α-quartz SiO2 (P3221, trigonal), F_O-Ge_Si complex, charge -1, atom: Si with 3 O at 1.65 to 1.70 Å, 1 F at 1.69 Å and 1 Ge at 2.50 Å, 1.3 Å from the defect / PBEsol ΔSCF on r2SCAN geometries (remark: such values missed their lab check; the frozen core may make Si's shifts 10 to 20% too large) / binding-energy shift of the Si 2p photoemission peak from its position in the defect-free material -1.28 eV
SiO2/4H-SiC(1-100) stack, Si atom (bonded to 3 O at 1.62 to 1.63 Å and 1 C at 1.87 Å; 0.5 Å into the amorphous SiO2 from the interface) in a stack / r2SCAN ΔSCF on HSE06 geometries (remark: atoms' shifts narrowly missed their lab check; one small model of the interface; the frozen core made Si's shifts 12% too large in test molecules; includes this model's interface dipole) / E_B − ⟨E_B⟩ for Si 2p (average taken inside the 4H-SiC) 1.67 eV
4H-SiC (P63mc, hexagonal), V_C-H_i complex, 4H polytype, charge -1, on the C site with 4 Si at 1.89 Å, atom: Si with 3 C at 1.90 to 1.99 Å and 1 Si at 2.61 Å, 1.7 Å from the defect / r2SCAN ΔSCF (remark: such values missed their lab check; the frozen core may make Si's shifts 10 to 20% too large) / Si 2p core-level shift relative to the same site in the perfect crystal -0.78 eV / Si 2p BE shift referenced to the mean over Si sites in the pristine host -0.76 eV / Si 2p BE shift due to initial-state effects, relative to the same lattice site in the pristine bulk -0.24 eV / core-hole screening component of the silicon 2p XPS chemical shift vs. the same crystallographic site in the defect-free crystal -0.54 eV
SiO2 on Si(110), Si atom (bonded to 3 O at 1.61 to 1.64 Å and 1 Si at 2.38 Å; 1.1 Å from the defect's centre; 4.1 Å into the amorphous SiO2 from the interface) at an O vacancy (charge 0; 4.7 Å into the amorphous SiO2 from the interface) in a stack / r2SCAN ΔSCF on HSE06 geometries (remark: atoms' shifts narrowly missed their lab check; one small model of the interface; the frozen core made Si's shifts 12% too large in test molecules; includes this model's interface dipole) / binding-energy shift of the Si 2p photoemission line from its mean position in the defect-free Si interior 3.13 eV